| crystal | system | theory | ethyl group Hirshfeld spin population | Hirshfeld spin population on the carbonyl ligand |
|---|---|---|---|---|
| gaseous FeCpEt(CO)⁺ | doublet, cation of: carbonyl(cyclopentadienyl)(ethyl)iron | ωB97X-D3(BJ) | -0.05 | 0.01 |